First-principles data

Task: estimate the DFT-r2SCAN result for the (110) surface of Co2CrGa (space group Fm-3m).
Answer: surface energy 2.34 J/m²

Task: estimate the DFT-r2SCAN result for Sc4V23Ge24Sb (110) (space group C2, no. 5).
Answer: surface energy 1.52 J/m²

Task: estimate the r²SCAN+rVV10 result for the (310) surface of Sc5Sb4Se (space group I4/m).
Answer: surface energy 0.70 J/m²

Task: estimate the DFT-r2SCAN result for the (101) surface plane of mercury zinc tin arsenide HgZn7Sn8As16 (space group I-4, no. 82) (remark: may be polar).
Answer: surface energy 0.74 J/m²

Task: estimate the DFT-r2SCAN result for the (001) surface of ZrNbO4F (space group Cc).
Answer: surface energy 0.88 J/m²

Task: estimate the r²SCAN+U+rVV10 result for inverse spinel NiFe2O4 (110) (space group Imma, no. 74).
Answer: surface energy 1.75 J/m²

Task: estimate the DFT-r2SCAN result for Ca16TiGe15O48 (121) (space group P-1, no. 2).
Answer: surface energy 1.35 J/m²

Q: What does DFT-r2SCAN give for the (101) surface plane of magnesium aluminum sulfide MgAl2S4 (space group Imma, no. 74)?
A: The surface energy is 0.48 J/m².

Q: What does DFT-r2SCAN give for the (11-20) surface plane of neodymium osmium telluride Nd6OsTe2 (space group P-62m, no. 189)?
A: The surface energy is 0.71 J/m².

Q: What does DFT-PBEsol give for the (331) surface plane of scandium boride ScB12 (space group Fm-3m, no. 225)?
A: The surface energy is 2.81 J/m².

Q: What does r²SCAN+rVV10 give for the (102) surface of AgGaTe2 (space group I-42d)?
A: The surface energy is 0.43 J/m².

Task: estimate the r²SCAN+rVV10 result for the (40-1) surface of Cd2Ge2As3P (space group C2) (remark: may be polar).
Answer: surface energy 0.83 J/m²